DFT results

1. tetragonal Mg2Pt9Ag (P4/mmm, No. 123), magnesium-site indium, 1 out of 8: r2SCAN+SOC (remark: doubtful: it includes the strain energy of another functional's geometry) energy of substitution 1.0 eV
2. NiAs-type PdTe, tellurium-site iodine, 1 out of 16: LDA (remark: doubtful: it includes the strain energy of another functional's geometry) energy of substitution 0.3 eV
3. tetragonal ZrPd2Si2 (I4/mmm, No. 139), silicon-site germanium, 1 out of 10: r²SCAN energy of substitution 0.5 eV
4. tetragonal MgAl2Se4 (I-42m, No. 121), selenium-site bromine, 1 out of 20: MS1 (remark: doubtful: it includes the strain energy of another functional's geometry) energy of substitution 1.9 eV
5. rhombohedral BaBiO3 (R-3, No. 148), bismuth-site lead (site 1 of 2), 1 out of 6: r²SCAN energy of substitution 0.5 eV
6. ilmenite-type MgTiO3, titanium-site ruthenium, 1 out of 14: mBEEF (remark: doubtful: it includes the strain energy of another functional's geometry) energy of substitution 7.3 eV
7. orthorhombic Co5B2P (Fmmm, No. 69), cobalt-site iron (4-fold site), 1 out of 20: SevenNet-0 (machine-learned potential) energy of substitution -0.1 eV
8. FeSi-type PdAl, palladium-site lithium, 1 out of 16: LDA (remark: doubtful: it includes the strain energy of another functional's geometry) energy of substitution 1.2 eV
9. tetragonal Ba2Zn2AsSbF2 (P4mm, No. 99), zinc-site gold, 1 out of 8: r2SCAN+SOC energy of substitution 0.5 eV
10. monoclinic ScHf2Zn9 (C2/m, No. 12), zinc-site cadmium (site 2 of 3), 1 out of 27: optB88-vdW (remark: doubtful: it includes the strain energy of another functional's geometry) energy of substitution 0.6 eV
11. hexagonal Zr5MnSb3 (P63/mcm, No. 193), zirconium-site tungsten (8-fold site), 1 out of 20: mBEEF (remark: doubtful: it includes the strain energy of another functional's geometry) energy of substitution 2.6 eV
12. orthorhombic Sr2CdAsSb (Cmc21, No. 36), antimony-site silicon, 1 out of 6: r²SCAN (remark: doubtful) energy of substitution 2.2 eV